Computed values

crystal; symmetry; theory; result
intermetallic CrNi6Rh2; C2/m; DFT-r2SCAN; "average Bader charge of Cr 0.93 e; average Bader charge of Ni -0.01 e; average Bader charge of Rh -0.45 e"
CaMg4In5; P4/mmm; DFT-r2SCAN; "average Bader charge of Ca 1.31 e; average Bader charge of Mg 1.44 e; average Bader charge of In -1.41 e"
hafnium telluride (HfTe5); Cmcm; r²SCAN+rVV10; "average Bader charge of Hf 1.75 e; average Bader charge of Te -0.35 e"
magnesium aluminum oxide (MgAl2O4); Cm; DFT-r2SCAN; "average Bader charge of Mg 1.75 e; average Bader charge of Al 2.58 e; average Bader charge of O -1.73 e"
BiAlO3; C2/c; DFT-r2SCAN; "average Bader charge of Bi 1.97 e; average Bader charge of Al 2.59 e; average Bader charge of O -1.52 e"
bismuth arsenide (Bi3As); R3m; r²SCAN+rVV10; "average Bader charge of Bi 0.18 e; average Bader charge of As -0.53 e"
FeCuSb4; P2/m; DFT-r2SCAN; "average Bader charge of Fe 0.06 e; average Bader charge of Cu -0.11 e; average Bader charge of Sb 0.01 e"
yttrium nickel germanide (Y4Ni3Ge12); Pmm2; DFT-r2SCAN; "average Bader charge of Y 1.67 e; average Bader charge of Ni -0.57 e; average Bader charge of Ge -0.41 e"
Y8Sn5Bi; I-4; DFT-r2SCAN; "average Bader charge of Y 1.55 e; average Bader charge of Sn -2.11 e; average Bader charge of Bi -1.83 e"
Pa2CmO6; P-3m1; DFT-r2SCAN; "average Bader charge of Pa 2.85 e; ⟨q_Bader⟩(Cm) 2.16 e; average Bader charge of O -1.31 e"
C11H20N2O3; P1; r²SCAN+rVV10; "average Bader charge of C 0.42 e; average Bader charge of H 0.08 e; average Bader charge of O -1.27 e; average Bader charge of N -1.21 e"
C18H8N4O2; C2/m; r²SCAN+rVV10; "average Bader charge of C 0.35 e; average Bader charge of H 0.12 e; average Bader charge of O -1.18 e; average Bader charge of N -1.24 e"
intermetallic BaCa2Mg2Sn2; R-3m; DFT-r2SCAN; "average Bader charge of Ba 1.26 e; average Bader charge of Ca 1.21 e; average Bader charge of Mg 0.91 e; average Bader charge of Sn -2.75 e"
Y6Pd2Zn; Immm; DFT-r2SCAN; "average Bader charge of Y 1.11 e; average Bader charge of Pd -2.20 e; average Bader charge of Zn -2.24 e"
Zr5Ge2Si2; Cmce; DFT-r2SCAN; "average Bader charge of Zr 1.35 e; average Bader charge of Ge -1.69 e; average Bader charge of Si -1.69 e"
intermetallic Ni3Pd5; P4/mmm; DFT-r2SCAN; "average Bader charge of Ni 0.32 e; average Bader charge of Pd -0.19 e"